Calculated properties

compound	system	theory	remark	activation barrier from the adsorbed reactant [eV]
splitting of surface-bound SiH2N(C(CH3)(NCH(CH3)2))(CH(CH3)2) into surface-bound SiH2 and N,N'-diisopropylacetamidinate fragments on the Si-terminated (111) face of CoSi2	iPr-amd: N,N'-diisopropylacetamidinate	rev-vdW-DF2	this method missed its lab check	0.75